formula	space group	case	functional	remark	result
ScCo2RuC(100) surface	P4/mmm	CoRuC-terminated, with ScCo beneath	r2SCAN	-	WF 4.91 eV
zircon-type ZrSiO4	-	diffusion of interstitial lanthanum, +3 charge state	r2SCAN	In r2SCAN a form with the displaced host atom further from the guest, or the host further rearranged, lies up to 0.2 eV below the lowest compact form	barrier to migration in the [0 0 1] direction 1.76 eV; upper bound to the energy barrier for migration in three dimensions 2.32 eV
ZnMnSiO4	Cmcm	(010) surface, ending in half a plane of O over Zn, from the bulk band edges	HSE06	-	electron affinity χ 4.28 eV
Mg3TeO6	R3	Al_Mg defect, Wyck. 3a, frac. coords. 0 0 0	HSE06	further charges may be stable	ε(+/-) − Ev 4.38 eV; Ec − ε(+/-) 0.66 eV